Simulation summary

amorphous La69Hf31 oxide; r2SCAN+rVV10 (remark: a learned potential made the glass); density ρ: 7.160 g/cm3; E-modulus: 96.0 GPa; average cation CN: 6.50; mean nearest-neighbour bond distance: 2.368 angstrom; formation energy per atom: -3.74 eV per atom
amorphous Sb50S50; r2SCAN+rVV10 (remark: a learned potential made the glass); density ρ: 4.469 g/cm3; E-modulus: 21.6 GPa; average CN: 2.57; mean nearest-neighbour bond distance: 2.577 angstrom; formation energy per atom: -0.143 eV per atom
amorphous Ge49Se22S18Te11; r2SCAN+rVV10 (remark: a learned potential made the glass); density ρ: 4.567 g/cm3; E-modulus: 31.1 GPa; average CN: 2.95; mean nearest-neighbour bond distance: 2.480 angstrom; formation energy per atom: -0.101 eV per atom
amorphous 54SnO2·46ZnO; r2SCAN+rVV10 (remark: a learned potential made the glass); density ρ: 6.278 g/cm3; E-modulus: 114 GPa; average cation CN: 5.26; mean nearest-neighbour bond distance: 2.040 angstrom; formation energy per atom: -1.68 eV per atom
amorphous 49.4TiO2-12.4La2O3-22.5SiO2-15.7HfO2 (mol%); r2SCAN+rVV10 (remark: a learned potential made the glass); density ρ: 4.977 g/cm3; E-modulus: 98.4 GPa; average cation CN: 5.73; mean nearest-neighbour bond distance: 2.090 angstrom; formation energy per atom: -3.43 eV per atom
amorphous 43.9In2O3·40.3ZnO·15.8SnO2; r2SCAN+rVV10 (remark: a learned potential made the glass); density ρ: 6.601 g/cm3; E-modulus: 109 GPa; average cation CN: 5.33; mean nearest-neighbour bond distance: 2.115 angstrom; formation energy per atom: -1.72 eV per atom
amorphous Fe65B28Ni7; r²SCAN (remark: a learned potential made the glass); density ρ: 7.292 g/cm3; average CN: 12.0; mean nearest-neighbour bond distance: 2.416 angstrom; formation energy per atom: -0.0241 eV per atom
amorphous Zr0.64Y0.36O1.149N0.447; r2SCAN+rVV10 (remark: a learned potential made the glass); density ρ: 5.334 g/cm3; E-modulus: 136 GPa; average cation CN: 6.01; mean nearest-neighbour bond distance: 2.211 angstrom; formation energy per atom: -3.12 eV per atom
amorphous Zr73Y27 oxynitride with 24% N; r2SCAN+rVV10 (remark: a learned potential made the glass); density ρ: 5.387 g/cm3; E-modulus: 132 GPa; average cation CN: 6.15; mean nearest-neighbour bond distance: 2.197 angstrom; formation energy per atom: -3.20 eV per atom
amorphous Ge30Ag19Te51; r2SCAN+rVV10 (remark: a learned potential made the glass); density ρ: 6.195 g/cm3; E-modulus: 32.6 GPa; average CN: 3.77; mean nearest-neighbour bond distance: 2.775 angstrom; formation energy per atom: 0.0270 eV per atom
amorphous 30.2SiO2-11.7Al2O3-58.1TeO2 (mol%); r2SCAN+rVV10 (remark: a learned potential made the glass); density ρ: 4.204 g/cm3; E-modulus: 51.2 GPa; average cation CN: 4.00; mean nearest-neighbour bond distance: 1.815 angstrom; formation energy per atom: -1.99 eV per atom
amorphous 32.5La2O3-25.6Al2O3-29.1HfO2-12.8Nb2O5 (mol%); r2SCAN+rVV10 (remark: a learned potential made the glass); density ρ: 5.897 g/cm3; E-modulus: 97.1 GPa; average cation CN: 6.07; mean nearest-neighbour bond distance: 2.209 angstrom; formation energy per atom: -3.49 eV per atom
amorphous 70B2O3-30P2O5 (mol%); r2SCAN+rVV10 (remark: a learned potential made the glass); density ρ: 2.237 g/cm3; E-modulus: 55.8 GPa; average cation CN: 3.50; mean nearest-neighbour bond distance: 1.438 angstrom; formation energy per atom: -2.42 eV per atom
amorphous Ni82B12Mo6; r²SCAN (remark: a learned potential made the glass); density ρ: 8.856 g/cm3; average CN: 12.1; mean nearest-neighbour bond distance: 2.431 angstrom; formation energy per atom: 0.0274 eV per atom
amorphous 71HfO2-29Al2O3 (mol%); r2SCAN+rVV10 (remark: a learned potential made the glass); density ρ: 7.236 g/cm3; E-modulus: 163 GPa; average cation CN: 5.65; mean nearest-neighbour bond distance: 1.997 angstrom; formation energy per atom: -3.52 eV per atom
amorphous Zr56Hf44 oxynitride with 23% N; r2SCAN+rVV10 (remark: a learned potential made the glass); density ρ: 7.202 g/cm3; E-modulus: 130 GPa; average cation CN: 6.11; mean nearest-neighbour bond distance: 2.128 angstrom; formation energy per atom: -3.18 eV per atom
amorphous Ge17As8Se75; r2SCAN+rVV10 (remark: a learned potential made the glass); density ρ: 4.167 g/cm3; E-modulus: 12.8 GPa; average CN: 2.42; mean nearest-neighbour bond distance: 2.383 angstrom; formation energy per atom: -0.0939 eV per atom
amorphous Si0.44Y0.28Al0.2Ti0.08O1.346N0.276; a learned potential; density ρ: 3.512 g/cm3; number density: 77.14 atoms/nm³; average cation coordination: 4.858
amorphous Co67Zr17P16; r²SCAN (remark: a learned potential made the glass); density ρ: 7.832 g/cm3; average CN: 12.0; mean nearest-neighbour bond distance: 2.610 angstrom; formation energy per atom: -0.297 eV per atom
amorphous 41.7SiO2-35.6GeO2-17.2Al2O3-5.5P2O5 (mol%); r2SCAN+rVV10 (remark: a learned potential made the glass); density ρ: 2.806 g/cm3; E-modulus: 59.1 GPa; average cation CN: 4.03; mean nearest-neighbour bond distance: 1.687 angstrom; formation energy per atom: -2.56 eV per atom
amorphous Sb40Ge7Te53; r2SCAN+rVV10 (remark: a learned potential made the glass); density ρ: 5.814 g/cm3; E-modulus: 21.0 GPa; average CN: 2.76; mean nearest-neighbour bond distance: 2.870 angstrom; formation energy per atom: 0.0193 eV per atom
amorphous 44.9Ga2O3-55.1ZnO (mol%); r2SCAN+rVV10 (remark: a learned potential made the glass); density ρ: 5.229 g/cm3; E-modulus: 94.9 GPa; average cation CN: 4.35; mean nearest-neighbour bond distance: 1.917 angstrom; formation energy per atom: -1.85 eV per atom
amorphous As43Ge22Se26Te9; r2SCAN+rVV10 (remark: a learned potential made the glass); density ρ: 4.790 g/cm3; E-modulus: 24.8 GPa; average CN: 2.87; mean nearest-neighbour bond distance: 2.478 angstrom; formation energy per atom: -0.00488 eV per atom
amorphous Ge25Te50Se25; r2SCAN+rVV10 (remark: a learned potential made the glass); density ρ: 5.007 g/cm3; E-modulus: 17.8 GPa; average CN: 2.56; mean nearest-neighbour bond distance: 2.576 angstrom; formation energy per atom: -0.0294 eV per atom